Compound & Space group & System & Functional & Remark & Result \\
\hline
Ba$_4$GeP & P4/mmm, #123 & - & HSE06 & doubtful: the average over energy may be far from the value at the Fermi level itself, and can even change the other way & electronic density of states near the Fermi level (within about 0.4 eV) 0.462 states/eV per atom \\
Ca$_5$Ge$_3$O & Fmmm, #69 & Si dopant on a Ge site (8-fold site), site fraction 1/12 & r2SCAN & - & electronic density of states near the Fermi level (within about 0.4 eV) 0.521 states/eV per atom \\
Ti$_5$Mo$_2$C$_7$ & R$\bar{3}$m, #166 & Si dopant on a C site (site 4 of 4), 14.3% Si doping & LDA & - & electronic density of states near the Fermi level (within about 0.4 eV) 0.418 states/eV per atom \\
Y3Pt2Si3 & Cmcm & As substituting for Si (9-fold site), 1 in 18 & r2SCAN & - & electronic density of states near the Fermi level (within about 0.4 eV) 0.346 states/eV per atom \\
MgY2ScC & P4/mmm & neutral Mg-on-Y antisite, 40-atom cell & PBEsol & - & electronic density of states near the Fermi level (within about 0.4 eV) 0.895 states/eV per atom \\
1T-NbTe2 & P-3m1 & - & optB88-vdW & - & electronic density of states near the Fermi level (within about 0.4 eV) 0.587 states/eV per atom \\
WP2 & Cmc21 & Ag substituting for W, 25% Ag & optB88-vdW & doubtful: the average over energy may be far from the value at the Fermi level itself, and can even change the other way & electronic density of states near the Fermi level (within about 0.4 eV) 0.281 states/eV per atom \\
AgAl$_6$ & I4/mmm, #139 & neutral Al vacancy (site 1 of 3), supercell of 35 atoms & HSEsol & doubtful & electronic density of states near the Fermi level (within about 0.4 eV) 0.277 states/eV per atom \\
Pd$_{12}$Ag$_3$Cu & P4/mmm, #123 & neutral Pd vacancy (site 2 of 5), supercell of 32 atoms & r2SCAN & - & electronic density of states near the Fermi level (within about 0.4 eV) 0.921 states/eV per atom \\
Zr$_3$S$_3$Se$_2$Te & P3m1, #156 & P dopant on a Se site (site 2 of 2), 7.14% P doping & rVV10 & - & electronic density of states near the Fermi level (within about 0.4 eV) 0.256 states/eV per atom \\
Ti$_8$CoRhAl$_6$ & P1, #1 & - & r2SCAN & - & electronic density of states near the Fermi level (within about 0.4 eV) 0.806 states/eV per atom \\
Ba$_2$Au$_3$ & R$\bar{3}$m, #166 & neutral interstitial O, supercell of 35 atoms & HSE06 & - & electronic density of states near the Fermi level (within about 0.4 eV) 0.424 states/eV per atom \\
ordered Ta$_{0.75}$Nb$_{0.25}$Co$_2$ & P$\bar{4}$m2, #115 & - & r2SCAN+rVV10 & - & electronic density of states near the Fermi level (within about 0.4 eV) 1.003 states/eV per atom; spin polarisation near the Fermi level 3.72 %; maximum local spin moment 1.529 μB \\
Y$_2$NiAl$_4$Si$_2$ & I4/mmm, #139 & - & HSE12s & - & electronic density of states near the Fermi level (within about 0.4 eV) 0.282 states/eV per atom \\
NbMo$_2$Pt$_2$Si$_6$ & Cm, #8 & - & r2SCAN & - & electronic density of states near the Fermi level (within about 0.4 eV) 0.463 states/eV per atom; Hill-averaged shear modulus G$_H$ 74.94 GPa; Young's modulus E in the Hill approximation 199.0 GPa; polycrystalline Poisson's ratio ν (Hill average) 0.328; isotropic aggregate V$_P$ 5.761 km s⁻¹; polycrystalline transverse sound velocity 2.915 km s⁻¹ \\
Li3Ag8 & C2/m & - & vdW-DF-cx & - & electronic density of states near the Fermi level (within about 0.4 eV) 0.273 states/eV per atom \\
Cu$_3$AsTe$_4$ & I$\bar{4}$2m, #121 & Ge dopant on an As site, site fraction 1/4 & PBEsol & - & electronic density of states near the Fermi level (within about 0.4 eV) 0.397 states/eV per atom \\
Sr$_2$PtZn$_3$Ga$_4$ & C222, #21 & - & PBEsol & - & electronic density of states near the Fermi level (within about 0.4 eV) 0.427 states/eV per atom \\
Ti$_2$Pt$_2$SSe$_7$ & P3m1, #156 & neutral Pt vacancy (site 2 of 2), supercell of 36 atoms & mBEEF & doubtful: the average over energy may be far from the value at the Fermi level itself, and can even change the other way & electronic density of states near the Fermi level (within about 0.4 eV) 0.329 states/eV per atom \\
La$_2$Pt$_4$CuSi$_3$ & C222, #21 & Zn dopant on a Pt site (site 1 of 3), site fraction 1/12 & r2SCAN+rVV10 & - & electronic density of states near the Fermi level (within about 0.4 eV) 0.441 states/eV per atom \\
Co$_7$Ni$_2$Cu & P3m1, #156 & - & r2SCAN+rVV10 & - & electronic density of states near the Fermi level (within about 0.4 eV) 0.723 states/eV per atom; spin polarisation near the Fermi level -63.12 %; maximum local spin moment 1.909 μB \\
MnFe$_8$Pt$_3$ & Cmmm, #65 & - & PBEsol & not the ground state & electronic density of states near the Fermi level (within about 0.4 eV) 1.305 states/eV per atom; spin polarisation near the Fermi level -16.63 %; maximum local spin moment 3.026 μB \\
Nb$_6$SnSe$_8$ & P$\bar{3}$, #147 & Cl dopant on a Se site (6-fold site), site fraction 1/16 & LDA & doubtful: the average over energy may be far from the value at the Fermi level itself, and can even change the other way & electronic density of states near the Fermi level (within about 0.4 eV) 0.367 states/eV per atom \\
Nb$_7$Mo$_5$ & Cmmm, #65 & neutral Mo vacancy (next to 8 Nb), supercell of 24 atoms & r2SCAN & - & electronic density of states near the Fermi level (within about 0.4 eV) 0.846 states/eV per atom \\